Formula  Space group  Case  experimental value  Theory  Result
Ge13C3  Cm  -  -  MACE-MPA-0 (machine-learned potential)  lowest zone-center optical phonon frequency (negative if imaginary) 69.70 cm⁻¹
TiNbSi2  Immm  -3.6% uniaxial strain along [010]  -  PET-MAD-S 1.6 (machine-learned potential)  lowest zone-center optical phonon frequency (negative if imaginary) 71.76 cm⁻¹
Mo3Pd  Pm-3m  on the lattice of Mo3Ni  -  DFT (PBEsol)  lowest zone-center optical phonon frequency (negative if imaginary) 193.5 cm⁻¹
NaH  Fm-3m  +2.4% uniaxial strain along [001]  unstrained NaH (B1, Fm-3m): refractive index 1.47 (at 589 nm)  DFT (PBEsol)  lowest zone-center optical phonon frequency (negative if imaginary) 443.5 cm⁻¹; average high-frequency dielectric constant 3.242; n_avg (long-wavelength limit, mean over directions) 1.800; linear birefringence (e-ray index minus o-ray index) 0.017
SiO2  Pna21  +1.6% uniaxial strain along [001]  -  non-SCC DFTB (tight binding)  lowest zone-center optical phonon frequency (negative if imaginary) 89.49 cm⁻¹
Ta2O5  Pbam  -  Ta2O5 (phase not stated): electronic permittivity 4.8, refractive index 2.28 (at 400 nm)  DFT (PBEsol)  lowest zone-center optical phonon frequency (negative if imaginary) 51.98 cm⁻¹; average high-frequency dielectric constant 3.994; n_avg (long-wavelength limit, mean over directions) 1.999
ordered Zr0.5Ti0.5N  P4/mmm  at 6 GPa  -  PET-OMAD-S (machine-learned potential)  lowest zone-center optical phonon frequency (negative if imaginary) 231.8 cm⁻¹
tetragonal ZrOS  P4/nmm  +2% biaxial strain in the (001) plane, other dimensions held  -  DFT-LDA  lowest zone-center optical phonon frequency (negative if imaginary) 166.0 cm⁻¹
HfTi2TaN4  P2/m  -  -  PET-OMat-S (machine-learned potential)  lowest zone-center optical phonon frequency (negative if imaginary) 41.10 cm⁻¹
ordered W0.5Mo0.5SSe  P-6m2  at 6 GPa  -  PBE+D3(BJ)  lowest zone-center optical phonon frequency (negative if imaginary) 47.90 cm⁻¹
wurtzite AlN  P6_3mc  on the lattice of GaN  -  PET-OMAD-S (machine-learned potential)  lowest zone-center optical phonon frequency (negative if imaginary) 229.5 cm⁻¹
infinite-layer CaCuO2  -  -  -  MACE-MPA-0 (machine-learned potential)  lowest zone-center optical phonon frequency (negative if imaginary) 104.7 cm⁻¹
Mg2AsI  R3m  -  -  PBE+D3(BJ)  lowest zone-center optical phonon frequency (negative if imaginary) 40.48 cm⁻¹
tausonite (SrTiO3)  -  +3% uniaxial strain along [001], other dimensions held  -  PET-OMat-S (machine-learned potential)  lowest zone-center optical phonon frequency (negative if imaginary) -249.4 cm⁻¹
ordered CsPbCl1.5Br1.5  P-4m2  -  -  PET-OMAD-S (machine-learned potential)  lowest zone-center optical phonon frequency (negative if imaginary) -29.01 cm⁻¹
BAlAsBi  R3m  -  -  PET-OMat-S (machine-learned potential)  lowest zone-center optical phonon frequency (negative if imaginary) 65.87 cm⁻¹